We ran rev-vdW-DF2 on MoVP2Br2 (P-6m2) and found that its calculated electronic band gap is 0.0 eV.

We ran PBE+D3(BJ) on In3Sb3SeTe8 (Cm) (+0.8% equibiaxial strain in (001)) and found that its calculated electronic band gap is 0.0 eV.

We ran DFT (PBE) on Ba3HfTi2O9 (Cm) (-1.5% equibiaxial strain in (001)) and found that its calculated electronic band gap is 2.1 eV.

When ZrTi3O8 (Cm) (+2.4% biaxial strain in the (100) plane, other dimensions held) is calculated with HSEsol, the calculated electronic band gap is 4.2 eV.

When Mg2SiO4 (P-3m1) (at 7.5 GPa) is calculated with HSE06@PBE, the calculated electronic band gap is 7.1 eV. As measured, Mg2SiO4 (forsterite, Pnma) at ambient pressure has a band gap of 8.8 eV (298 K, approximate value).

We ran DFT (LDA) on Al2PSb (R3m) (-0.5% equibiaxial strain in (0001)) and found that its calculated electronic band gap is 0.3 eV.

When GeSi3C3Sn (P3m1) (-0.75% equibiaxial strain in (10-10)) is calculated with GFN1-xTB (tight binding), the calculated electronic band gap is 0.0 eV.

When CsRbCl2 (P-3m1) (+2% equibiaxial strain in (0001)) is calculated with PBE0, the calculated electronic band gap is 6.9 eV.

We ran hybrid DFT (HSE06) on Na2PtO2 (Immm) (remark: doubtful: the k-points may have missed a band edge, or a crossing of bands) and found that its calculated electronic band gap is 3.1 eV.

We ran revPBE on an atomically thin sheet of MoTe2 and found that its calculated electronic band gap is 1.2 eV.

When an atomically thin sheet of PtS2 (biaxial in-plane strain ε = +2%) is calculated with GFN1-xTB (tight binding), the calculated electronic band gap is 1.3 eV.

We ran HSE06@PBE on B6N5P (R3) (-1.2% biaxial strain in the (0001) plane) and found that its calculated electronic band gap is 4.7 eV.